Computed values

1L-GaSe/1L-PdS2 by r2SCAN+rVV10 with HSE06 band edges (remark: this method failed a lab check: barrier for holes) → ΔEv (PdS2 relative to GaSe) 0.159 eV
1L-CdPSe3/1L-PtSSe by r2SCAN+rVV10 with HSE06 band edges (remark: this method failed a lab check: barrier for holes) → ΔEv (PtSSe relative to CdPSe3) 0.272 eV
HfSeS on MoSi2N4 by r2SCAN+rVV10 with HSE06 band edges (remark: this method failed a lab check: barrier for holes) → ΔEv (MoSi2N4 relative to HfSeS) 0.191 eV
1L-phosphorene/1L-HgI2 by r2SCAN+rVV10 with HSE06 band edges (remark: this method failed a lab check: barrier for holes) → ΔEv (HgI2 relative to phosphorene) -1.05 eV
1L-phosphorene/1L-Bi2Te3 by r2SCAN+rVV10 with HSE06 band edges (remark: this method failed a lab check: barrier for holes) → ΔEv (Bi2Te3 relative to phosphorene) -0.242 eV
1L-ZrNI/1L-GeBi2Te4 by r2SCAN+rVV10 with HSE06 band edges (remark: this method failed a lab check: barrier for holes) → ΔEv (GeBi2Te4 relative to ZrNI) 0.0706 eV
1L-PtSeTe/1L-WSSe by r2SCAN+rVV10 with HSE06 band edges (remark: this method failed a lab check: barrier for holes) → ΔEv (WSSe relative to PtSeTe) -0.382 eV
1L-WSeS/1L-ZrSSe by r2SCAN+rVV10 with HSE06 band edges (remark: this method failed a lab check: barrier for holes) → ΔEv (ZrSSe relative to WSeS) -0.397 eV
1L-MgCl2/1L-PdS2 by r2SCAN+rVV10 with HSE06 band edges (remark: this method failed a lab check: barrier for holes) → ΔEv (PdS2 relative to MgCl2) 3.02 eV
1L-SnS/1L-MoxW1−xS2 (x = 0.5) by r2SCAN+rVV10 with HSE06 band edges (remark: this method failed a lab check: barrier for holes) → ΔEv (Mo0.5W0.5S2 relative to SnS) -0.857 eV
1L-In2Se3-oct/1L-GaSe by r2SCAN+rVV10 with HSE06 band edges (remark: this method failed a lab check: barrier for holes) → ΔEv (GaSe relative to In2Se3-oct) 0.440 eV
LaOI on HfS3 by r2SCAN+rVV10 with HSE06 band edges (remark: this method failed a lab check: barrier for holes) → ΔEv (HfS3 relative to LaOI) 0.428 eV